gas-phase reaction TeBr2 → TeBr + Br by a collision-limit estimate on PBE0-D3(BJ) (remark: not checked against measurements; spin-orbit coupling is treated only roughly) -> upper-limit estimate of log10(k∞ / s⁻¹) at T = 200 °C -6.8, upper-limit estimate of log10(k∞ / s⁻¹) at T = 300 °C -2.9, upper-limit estimate of log10(k∞ / s⁻¹) at T = 400 °C -0.2
gas-phase reaction TaH4 → TaH3 + H by a collision-limit estimate on PBE0-D3(BJ) (remark: not checked against measurements; spin-orbit coupling is treated only roughly) -> upper-limit estimate of log10(k∞ / s⁻¹) at T = 200 °C -15.7, upper-limit estimate of log10(k∞ / s⁻¹) at T = 300 °C -10.1, upper-limit estimate of log10(k∞ / s⁻¹) at T = 400 °C -6.1
gas-phase reaction Ge(thd)2 → Ge(thd) + thd, thd: 2,2,6,6-tetramethyl-3,5-heptanedionato by a collision-limit estimate on PBE0-D3(BJ) (remark: not checked against measurements) -> upper-limit estimate of log10(k∞ / s⁻¹) at T = 200 °C -17.0, upper-limit estimate of log10(k∞ / s⁻¹) at T = 300 °C -10.2, upper-limit estimate of log10(k∞ / s⁻¹) at T = 400 °C -5.4
the gas-phase reaction TaF5(NMe3) → TaF5 + NMe3 by a collision-limit estimate on ωB97M(2)//PBE0-D3(BJ) (remark: not checked against measurements) -> upper-limit estimate of log10(k∞ / s⁻¹) at T = 200 °C 1.8, upper-limit estimate of log10(k∞ / s⁻¹) at T = 300 °C 4.6, upper-limit estimate of log10(k∞ / s⁻¹) at T = 400 °C 6.5